DFT results

When Bi4PO4I in C2/m, No. 12 is calculated with DFT-r2SCAN, the E_f is -0.89 eV atom⁻¹.
We ran DFT-r2SCAN on Pb2HgSn2Te5 in P4mm, No. 99 and found that its E_f is -0.15 eV atom⁻¹.
When EuPt3 in Fm-3m, No. 225 is calculated with DFT-PBEsol, the E_f is -0.39 eV atom⁻¹.
We ran DFT-r2SCAN on Sc5VN6 in P-3m1 (remark: doubtful: it includes the strain energy of another functional's geometry) and found that its E_f is -2.02 eV atom⁻¹.
When NbAs2 in C2/m is calculated with r²SCAN+rVV10 (remark: doubtful: it includes the strain energy of another functional's geometry), the E_f is -0.62 eV atom⁻¹.
We ran DFT-PBEsol on GeTiO3 in Pm-3m, No. 221 and found that its E_f is -2.05 eV atom⁻¹.
When pyrochlore lutetium hafnate in Fd-3m, No. 227 is calculated with MACE-MPA-0 (machine-learned potential), the E_f is -3.73 eV atom⁻¹.
We ran SevenNet-l3i5+D3(BJ) (machine-learned potential) on Te3Cl2 in P21/c and found that its E_f is -0.38 eV atom⁻¹. Experimentally, it has a formation enthalpy of -154.14 kJ/mol (298.15 K, e.m.f.).
When AgCuBi2 in Immm, No. 71 is calculated with SCAN (remark: doubtful: it includes the strain energy of another functional's geometry), the E_f is 0.23 eV atom⁻¹.
We ran DFT-r2SCAN on SrAgSBr in P4/nmm, No. 129 and found that its E_f is -1.41 eV atom⁻¹.
When SrZrO3 (strontium zirconium oxide) in Amm2, No. 38 is calculated with DFT-PBE, the E_f is -3.26 eV atom⁻¹. Measurements on SrZrO3 (Pnma) find a formation enthalpy of -1767.3 kJ/mol (298 K).
We ran DFT-r2SCAN on Na2GeSnO4 in P-6m2, No. 187 (remark: doubtful: it includes the strain energy of another functional's geometry) and found that its E_f is -1.40 eV atom⁻¹.
We ran DFT (LDA) on Nb3Mo3Al2 in Pmm2 and found that its E_f is -0.23 eV atom⁻¹.
When ordered Co2Ge0.5Si0.5 in P-6m2, No. 187 is calculated with DFT-r2SCAN (remark: doubtful: it includes the strain energy of another functional's geometry), the E_f is -0.03 eV atom⁻¹.
When RbLaTi2O6 in P4/mmm is calculated with DFT-PBE, the E_f is -3.02 eV atom⁻¹.
When Ca2Pd3Ge in R-3m, No. 166 is calculated with DFT-PBEsol (remark: doubtful: it includes the strain energy of another functional's geometry), the E_f is -0.82 eV atom⁻¹.
When MgCdCl2Br2 in Cm, No. 8 is calculated with PBE+D3(BJ), the E_f is -1.49 eV atom⁻¹.
We ran r²SCAN+rVV10 on HfSnO4 in P-4m2, No. 115 (remark: doubtful: it includes the strain energy of another functional's geometry) and found that its E_f is -2.90 eV atom⁻¹.
We ran PBE+U on Rb2V6O13 in C2/m, No. 12 and found that its E_f is -2.44 eV atom⁻¹.
When ScSbO3 in R3m, No. 160 is calculated with DFT-r2SCAN, the E_f is -2.62 eV atom⁻¹.
We ran MACE-MPA-0 (machine-learned potential) on MnCoB2 in P2_1/m, No. 11 and found that its E_f is -0.43 eV atom⁻¹.
When cubic SrHfO3 in Pm-3m is calculated with MS2 (remark: doubtful: it includes the strain energy of another functional's geometry), the E_f is -3.54 eV atom⁻¹. In experiments on SrHfO3 (Pnma), the formation enthalpy is -426.26 kcal/mol, or -3.6969 eV/atom (298 K).
We ran r²SCAN+D3(BJ) on PbHgTe2 in P3m1 (remark: doubtful) and found that its E_f is -0.15 eV atom⁻¹.
When Na2HgSiO4 in C222_1, No. 20 is calculated with DFT-r2SCAN, the E_f is -1.99 eV atom⁻¹.